Calculated properties

rhombohedral InSbSe2 in R-3m, conduction electrons by r²SCAN + SOC (remark: The undoped crystal's own electrons and holes change the coefficient by 10 μV/K or more up to 10²⁰ per cm³ at 300 K, up to 10²⁰ at 600 K and up to 10²⁰ at 900 K, and the second set's often at heavier doping and lower temperature too. Those values, of which some even have their sign reversed, hang on the overlap, and on giving electrons and holes the same relaxation time. r2SCAN can close a real gap. HSE06 gives these bands no gap) → Seebeck coefficient at 300 K (doping 1e+18 per cm³) 2 μV/K, Seebeck coefficient at 300 K (doping 1e+19 per cm³) -6 μV/K, Seebeck coefficient at 300 K (doping 1e+20 per cm³) -48 μV/K, Seebeck coefficient at 300 K (doping 1e+21 per cm³) -34 μV/K